Calculations on a surface Ge atom (bonded to H and 2 Ge, and to N of the adsorbate; level with the adsorbate-free surface's top heavy atom) beside reacted NF3 (split into F2N (on Ge) and F (on Ge)) on H/Ge(100)-(2×1) (1 ML, one H per dimer atom) (coverage = 0.78/nm2) with PBEsol ΔSCF on r2SCAN+rVV10 geometries (remark: a 3p hole stands in for the 3d one; other products may be lower) yield a Ge 3d5/2 binding energy (referenced to the vacuum level of the adsorbate-free surface, calibrated to one measured line) of 34.12 eV and an EB(Ge 3d5/2) − EB(substrate Ge 3d5/2) of 0.41 eV.